| formula | symmetry | functional | result |
|---|---|---|---|
| Ba6Co11Ga2O26 | No. 164 | r²SCAN+U | electron mass (in the ab plane) 6.0 m_e |
| NaRuCl6 | No. 166 | r²SCAN+rVV10 | electron mass (in the ab plane) 4.6 m_e; electron mass (along c) 4.0 m_e |
| Ra2Mn(OH)6 | No. 14 | r²SCAN+U | electron mass (along b) 0.37 m_e; electron mass (at 5° from a) 0.38 m_e; electron mass (at 5° from the normal to the ab plane) 0.39 m_e |
| SrTcH9 | No. 194 | r²SCAN | electron mass (in the ab plane) 1.9 m_e; electron mass (along c) 0.78 m_e |